First-principles data

Crystal	Symmetry	Theory	L*	a* (CIELAB colour)	b* coordinate in CIELAB colour space	C*ab
CaRuRhP₂	#119	DFT-r2SCAN	76	-6	6	9
TaSeBr	C2/m	r²SCAN+rVV10	56	3	1	3
SrTaRuAs₂	#119	DFT-r2SCAN	68	1	-4	5
BaSrCuAl	#160	r²SCAN+rVV10	85	-2	8	8
SrLaAu2	P4/mmm	DFT-r2SCAN	83	-10	36	38
MgPd₂ZnGa	#11	DFT-r2SCAN	80	3	8	9
Nb₄Pt	#12	DFT-r2SCAN	84	0.00	4	4
Mg₂AuGa₃	#25	DFT-r2SCAN	90	-1	3	3
BaPd2Bi	Pmmn	r²SCAN+rVV10	72	-5	10	11
MnPtZn₂	#225	DFT-r2SCAN	75	2	12	12
SrAu₃Ga	#194	DFT-r2SCAN	82	-1	-3	3
ordered SrPd₂Ge₀.₅Si₁.₅	#115	DFT-r2SCAN	86	-1	12	12
BaSrPtGe	R3m	r²SCAN+rVV10	73	6	18	19
Cu2ZnAlSe4	I-42m	DFT-r2SCAN	43	-1	-11	11
SrMg6Au4	P-6m2	DFT-r2SCAN	89	-2	3	4
SrPtAl	#57	DFT-r2SCAN	77	-4	-5	6